Computed values

Formula & Symmetry & Method & Result \\
\hline
tetragonal BaSi$_4$ & I4/mmm & DFT (PBEsol) & formation energy -0.2 eV/atom \\
Li7BiO6 & R3m & r2SCAN meta-GGA & density 3.95 g/cm³; energy above competing phases 19 meV/atom; cohesive energy 3.98 eV/atom \\